Computed values

Crystal	Symmetry	Case	Method	Remark	Result
amorphous SiO2 with 4.1 OH per nm²	-	band of the bend of OH bonded to Hf and Si (one mode per cell) at the reacting site before the step O-H* + O-Hf(OH)3* → (O)2Hf(OH)2* + H2O (earlier: HfCl4 binds at O-H and loses Cl as HCl, then H2O replaces the grafted group's Cl with OH, releasing HCl (three times)), 1.5 nm² cell	rev-vdW-DF2	such values missed their lab check in r2SCAN+rVV10; one small patch, and a learned potential made the glass	harmonic frequency 1163 cm⁻¹
wurtzite AlN	-	Y–H complex (Y(Al)–Hᵢ), charge -1, Cs symmetry, local vibrational mode: the highest of 3, mainly a stretch of Y-H	RPBE at r2SCAN's lattice	-	harmonic vibrational frequency 1717 cm⁻¹
Ge(111) with a full monolayer of H in on-top sites	-	band of the rock of CH3 bonded to Si (mixed with the antisymmetric Si-C stretch of CH3 bonded to Si; the 2nd highest in wavenumber of 3 such; 2 modes per cell) at the reacting site after the step Ge-H* + SiMe3(NMe2) → Ge-SiMe3* + HNMe2, 1.2 nm² supercell	rev-vdW-DF2	the product may have lower forms	ω_harm (intensity-weighted mean) 732 cm⁻¹
hydroxylated (001) surface of monoclinic HfO₂ with 7.6 bridging OH groups per nm²	-	band of the antisymmetric Hf-O stretch of O bonded to three Hf (mixed with the bend of OH bonded to three Hf; antisymmetric Hf-O stretch of OH bonded to two Hf; the 2nd highest in wavenumber of 3 such; one mode per cell) at the reacting site after the step O-H* + HfCl4 → O-HfCl3* + HCl, 1.1 nm² supercell	rev-vdW-DF2	such values missed their lab check in r2SCAN+rVV10; the product may have lower forms; less sure, as it couples to atoms that were held	harmonic frequency 579 cm⁻¹
hexagonal La2O3	P-3m1	Hf on La's site next to interstitial H, charge +2, C1 symmetry, local vibrational mode: the 3rd highest of 3 found about its light atoms, a bend or wag of H across its bond to O	PBEsol at r2SCAN's lattice	-	harmonic vibrational frequency 951 cm⁻¹
clean Ru(0001)	-	band of the rock of CH3 bonded to Al (2 modes per cell) at the reacting site before the step AlMe2* → AlMe* + Me* (earlier: AlMe3 monomer dissociates at its bond to Me), 1.0 nm² supercell	rev-vdW-DF2	such values missed their lab check in r2SCAN+rVV10; one Me had left the Al atom beforehand, which the equation doesn't show; other bonds also changed, which the equation doesn't show	ω_harm (intensity-weighted mean) 615 cm⁻¹
4H-SiC	P6₃mc	defect pair of a substitutional vanadium impurity at the Si site and a C self-interstitial, 4H polytype, charge 0, Cs symmetry, local vibrational mode: the highest of 3, mainly a stretch of C-C	HSE06 at r2SCAN's lattice	-	harmonic vibrational frequency 1562 cm⁻¹
clean Ir(111)	-	band of the rock of CH3 bonded to Ir (2 modes per cell) at the reacting site after the step SiMe3* → SiMe2* + Me* (earlier: SiMe3(NMe2) dissociates at its bond to NMe2), 1.0 nm² supercell	rev-vdW-DF2	such values missed their lab check in r2SCAN+rVV10; the product may have lower forms	ω_harm (intensity-weighted mean) 744 cm⁻¹
bare Rh(111)	-	band of the wag of CH2 bonded to C and Rh (mixed with the rock of CH3 bonded to C; one mode per cell) at the reacting site after the step ZnEt2 → ZnEt* + Et*, 1.0 nm² cell	PBEsol	such values missed their lab check in r2SCAN+rVV10; the product may have lower forms	harmonic frequency 1037 cm⁻¹
wurtzite GaN	P6₃mc	In–Si complex (In(Ga)–Si(Ga)), charge +1, C1 symmetry, local vibrational mode: the 2nd highest of 7, mainly a stretch of N-Si	PBEsol at r2SCAN's lattice	-	harmonic vibrational frequency 772 cm⁻¹
zinc-blende GaAs	-	Si–vacancy complex (Si(As)–V(As)), charge +2, Cs symmetry, local vibrational mode: the highest of 3, mainly a stretch of Ga-Si	PBEsol at r2SCAN's lattice	-	harmonic frequency calculated in the 64-atom host supercell with one k-point 413 cm⁻¹
amorphous InGaZnO₄ with 6.9 OH/nm²	-	band of the Ga-O stretch of OH bonded to Ga and W (mixed with the antisymmetric W-F stretch of F bonded to W; Ga-F stretch of F bonded to Ga and W; one mode per cell) at the reacting site before the step O-WF5* + H2O → O-WF4(OH)* + HF (earlier: WF6 binds at O-H and loses F as HF), 1.2 nm² supercell	PBEsol	such values missed their lab check in r2SCAN+rVV10; one small patch, and a learned potential made the glass	harmonic frequency 566 cm⁻¹
zinc-blende AlAs	F-43m	O on As's site, charge +1, C3v symmetry, local vibrational mode: the 5th highest of 5, 2-fold degenerate, in a phonon gap	r2SCAN	its lab check passed, but had no case like this; the structure may be metastable in r2SCAN	harmonic vibrational frequency 245 cm⁻¹; harmonic wavenumber after ¹⁶O → ¹⁸O isotopic substitution of the defect's oxygen 243 cm⁻¹
hydroxylated α-Al₂O₃(0001) surface with 15.3 bridging OH groups per nm²	-	band of the antisymmetric C-H stretch of CH3 bonded to Si (6 modes per cell) at the reacting site before the step O-SiMe3* + AlMe3 → O-AlMe2* + SiMe4 (earlier: SiMe3(NMe2) binds at O-H and loses NMe2 as HNMe2), 1.4 nm² supercell	r2SCAN+rVV10	such values missed their lab check in r2SCAN+rVV10	ω_harm (intensity-weighted mean) 3082 cm⁻¹; band position with Morse anharmonic correction 2953 cm⁻¹; harmonic wavenumber ν̃ of the deuterated analogue (D instead of H) 2279 cm⁻¹
(0001) surface of β-Si₃N₄ bearing 6.0 NH₂ and 6.0 NH per square nanometer	-	band of the rock of NH2 bonded to Si (mixed with the Si-N stretch of NH2 bonded to Si; the higher in wavenumber of 2 such; 4 modes per cell) at the reacting site after the step N-MoF5* + NH3 → N-MoF4(NH2)* + HF (earlier: MoF6 binds at N-H and loses F as HF; one surface proton had also moved), 1.5 nm² supercell	PBEsol	such values missed their lab check in r2SCAN+rVV10; the product may have lower forms; less sure, as it couples to atoms that were held	ω_harm (intensity-weighted mean) 882 cm⁻¹
cubic Y2O3	Ia-3	Al on Y's site next to Si on Y's site, charge +1, C1 symmetry, local vibrational mode: the 4th highest of 5, mainly a stretch of O-Si	r2SCAN	its lab check passed, but had no case like this	harmonic vibrational frequency 738 cm⁻¹; harmonic frequency with the defect's ²⁸Si replaced by ³⁰Si 732 cm⁻¹; ¹⁸O-labelled mode wavenumber in the harmonic approximation (label replacing one ¹⁶O at 1.69 Å from the Si of the defect) 717 cm⁻¹
cubic MgO	Fm3̄m	B–B complex (B(Mg)–B(Mg)), charge -1, C2v symmetry, local vibrational mode: the highest of 5, shared by the defect's B and B	RPBE at r2SCAN's lattice	its lab check passed, but had no case like this	harmonic vibrational frequency 1413 cm⁻¹
zinc-blende Si₀.₅Ge₀.₅	-	Sn–F complex (Sn(Ge)–Fᵢ), an ordered alloy, charge +1, C1 but nearly Cs symmetry, local vibrational mode: the 2nd highest of 5 found about its light atoms, mostly of atoms other than the defect's F	HSE06 at r2SCAN's lattice	the defect has a further local mode, which wasn't calculated	harmonic frequency calculated in the 64-atom host supercell with one k-point 435 cm⁻¹
otherwise H-passivated (110) surface of Si	-	band of the antisymmetric deformation of CH3 bonded to Si (2 modes per cell) at the reacting site after the step SiH3CH3(g) → SiH2CH3* + H* (at two bonded surface atoms (bare Ge and bare Ge)), 1.3 nm² supercell	rev-vdW-DF2	the product may have lower forms	ω_harm (intensity-weighted mean) 1402 cm⁻¹
h-BN	P6₃/mmc	C–vacancy complex (C(B)–V(B)), at the measured lattice, charge -2, C1 symmetry, local vibrational mode: the only one, mainly a stretch of N-C	r2SCAN	-	harmonic vibrational frequency 1639 cm⁻¹; ω_harm (¹²C → ¹³C at the defect's C) 1612 cm⁻¹; harmonic vibrational frequency with one ¹⁴N atom 1.28 Å from the defect's C replaced by ¹⁵N 1620 cm⁻¹